When an O vacancy holding one H in amorphous In-Ta oxide (In:Ta = 5:1) is calculated with DD-PBE0 (remark: a learned potential made the glass; not checked against measurements; single trapped electrons weren't searched, and may be lower in hybrids; at some sites another trap is over 1 eV lower), the site-to-site variation (standard deviation) of the +1/-1 defect level is 0.16 eV and the spread (1σ) of the +1/-1 defect transition level over sites, once any downhill hop has occurred in each charge state is 0.27 eV.